Calculated properties

When N diffusion in the Cu bulk is calculated with DFT-PBEsol (remark: the same calculation in r2SCAN missed its lab check), the energy of the substitutional N above the most stable state of N there is 0.87 eV and the energy of the interstitial N above the most stable state of N there is 0.00 eV.